Calculated properties

Crystal	Space group	Theory	Result
Mg2Ru5SiB2	P4/mbm	DFT-r2SCAN	electron occupation of the 4d subshell per ruthenium atom 7.5; Ru 4d-band center vs. E_F (occupied states) -2.53 eV; electron occupation of the 3p subshell per silicon atom 2.7; Si 3p-band center vs. E_F (occupied states) -4.22 eV; electron occupation of the 2p subshell per boron atom 2.5; B 2p-band center vs. E_F (occupied states) -4.18 eV
Fr2NiCl4	I4/mmm	r2SCAN+U+rVV10	electron occupation of the 3d subshell per nickel atom 8.3; VBM-referenced center of mass of the occupied Ni 3d partial DOS -2.90 eV; electron occupation of the 3p subshell per chlorine atom 5.7; VBM-referenced center of mass of the occupied Cl 3p partial DOS -1.10 eV